Computed values

1. SrTiF5 in #15, neutral fluorine interstitial (F_i), simulation box of 28 atoms: r2SCAN cell spin magnetic moment 3 μB, highest spin magnetic moment among all atomic sites 0.707 μB
2. In2Te5 in #12, neutral tellurium vacancy (V_Te) (next to 4 Te), simulation box of 35 atoms: LDA (remark: doubtful: the moment doesn't fit the electron count, so bands are partly filled on this k-mesh) cell spin magnetic moment 1.769 μB, highest spin magnetic moment among all atomic sites 0.397 μB
3. Ba6ZrS8 in Fm-3m, neutral S vacancy (5-fold site), 30-atom cell: r²SCAN+D3(BJ)-ATM (remark: doubtful: the moment doesn't fit the electron count, so bands are partly filled on this k-mesh) cell spin magnetic moment 1.38 μB, highest spin magnetic moment among all atomic sites 0.137 μB
4. Ca3NSb in #194, tin at the antimony position (Sn_Sb), 1 out of 6: MS2 (remark: doubtful) cell spin magnetic moment 0.000 μB, highest spin magnetic moment among all atomic sites 0.000 μB
5. Y2Se3 in C2/m, neutral Se vacancy (site 2 of 2), 30-atom cell: PBEsol (remark: doubtful: the moment doesn't fit the electron count, so bands are partly filled on this k-mesh) cell spin magnetic moment 1.231 μB, highest spin magnetic moment among all atomic sites 0.078 μB
6. CaB2H8 in P42/m, Ge substituting for B, 1 in 8: BLYP cell spin magnetic moment 1 μB, highest spin magnetic moment among all atomic sites 0.246 μB
7. Sn3PtS7Te in #160, niobium at the platinum position (Nb_Pt), 1 out of 4: r2SCAN cell spin magnetic moment 1 μB, highest spin magnetic moment among all atomic sites 0.556 μB
8. Ba3SiO5 in #140, lutetium at the barium position (Lu_Ba) (8-fold site), 1 out of 12: r2SCAN cell spin magnetic moment 1 μB, highest spin magnetic moment among all atomic sites 0.113 μB